With r2SCAN + SOC, we obtain for n-type conduction in VRuAs [F-43m] (remark: The undoped crystal's own electrons and holes change the coefficient by 10 μV/K or more up to 10¹⁹ per cm³ at 600 K and up to 10²⁰ at 900 K, and the second set's often at heavier doping and lower temperature too. Those values hang on the gap, and on giving electrons and holes the same relaxation time. r2SCAN usually makes a gap too narrow. HSE06 gives these bands a gap of 1.08 eV) a Seebeck coefficient at 600 K (doping 1e+18 per cm³) of -126 μV/K, a Seebeck coefficient at 600 K (doping 1e+19 per cm³) of -366 μV/K, a Seebeck coefficient at 600 K (doping 1e+20 per cm³) of -244 μV/K and a Seebeck coefficient at 600 K (doping 1e+21 per cm³) of -143 μV/K.
With HSE06 + SOC, we obtain for electrons in Ba2GeAs2 [P21/c] a Seebeck coefficient at 600 K (doping 1e+18 per cm³) of -620 μV/K, a Seebeck coefficient at 600 K (doping 1e+19 per cm³) of -422 μV/K, a Seebeck coefficient at 600 K (doping 1e+20 per cm³) of -226 μV/K and a Seebeck coefficient at 600 K (doping 1e+21 per cm³) of -54 μV/K.
Calculations on holes in the valence band of TlMo3Te3 [P63/m] with r2SCAN + SOC (remark: The undoped crystal's own electrons and holes change the coefficient by 10 μV/K or more up to 10²⁰ per cm³ at 300 K, up to 10²⁰ at 600 K and up to 10²⁰ at 900 K, and the second set's often at heavier doping and lower temperature too. Those values, of which some even have their sign reversed, hang on the overlap, and on giving electrons and holes the same relaxation time. r2SCAN can close a real gap. HSE06 gives these bands no gap) yield a Seebeck coefficient at 600 K (doping 1e+18 per cm³) of 7 μV/K, a Seebeck coefficient at 600 K (doping 1e+19 per cm³) of 7 μV/K, a Seebeck coefficient at 600 K (doping 1e+20 per cm³) of 4 μV/K and a Seebeck coefficient at 600 K (doping 1e+21 per cm³) of -23 μV/K.
Calculations on n-type conduction in Cu2InAlTe4 [I-42m] with HSE06 + SOC yield a Seebeck coefficient at 600 K (doping 1e+18 per cm³) of -472 μV/K, a Seebeck coefficient at 600 K (doping 1e+19 per cm³) of -278 μV/K, a Seebeck coefficient at 600 K (doping 1e+20 per cm³) of -116 μV/K and a Seebeck coefficient at 600 K (doping 1e+21 per cm³) of -47 μV/K.
Calculations on electrons in Ag2BeSiTe4 [I-4] with r2SCAN + SOC yield a Seebeck coefficient at 600 K (doping 1e+18 per cm³) of -529 μV/K, a Seebeck coefficient at 600 K (doping 1e+19 per cm³) of -334 μV/K, a Seebeck coefficient at 600 K (doping 1e+20 per cm³) of -162 μV/K and a Seebeck coefficient at 600 K (doping 1e+21 per cm³) of -70 μV/K.
Calculations on n-type conduction in Ba2SrCaSb2O [Immm] with r2SCAN + SOC (remark: The undoped crystal's own electrons and holes change the coefficient by 10 μV/K or more up to 10¹⁸ per cm³ at 900 K, and the second set's often at heavier doping and lower temperature too. Those values hang on the gap, and on giving electrons and holes the same relaxation time. r2SCAN usually makes a gap too narrow. HSE06 gives these bands a gap of 0.76 eV) yield a Seebeck coefficient at 600 K (doping 1e+18 per cm³) of -414 μV/K, a Seebeck coefficient at 600 K (doping 1e+19 per cm³) of -229 μV/K and a Seebeck coefficient at 600 K (doping 1e+20 per cm³) of -85 μV/K.
Calculations on holes in the valence band of Zn2InSbO6 [R3] with r2SCAN + SOC yield a Seebeck coefficient at 600 K (doping 1e+18 per cm³) of 843 μV/K, a Seebeck coefficient at 600 K (doping 1e+19 per cm³) of 645 μV/K, a Seebeck coefficient at 600 K (doping 1e+20 per cm³) of 447 μV/K and a Seebeck coefficient at 600 K (doping 1e+21 per cm³) of 251 μV/K.
Calculations on holes in the valence band of Pd3Bi2S2 [I213] with r2SCAN + SOC (remark: The undoped crystal's own electrons and holes change the coefficient by 10 μV/K or more up to 10²¹ per cm³ at 300 K, up to 10²¹ at 600 K and up to 10²¹ at 900 K, and the second set's often at heavier doping and lower temperature too. Those values, of which some even have their sign reversed, hang on the overlap, and on giving electrons and holes the same relaxation time. r2SCAN can close a real gap) yield a Seebeck coefficient at 600 K (doping 1e+18 per cm³) of -4 μV/K, a Seebeck coefficient at 600 K (doping 1e+19 per cm³) of -4 μV/K, a Seebeck coefficient at 600 K (doping 1e+20 per cm³) of -3 μV/K and a Seebeck coefficient at 600 K (doping 1e+21 per cm³) of 1 μV/K.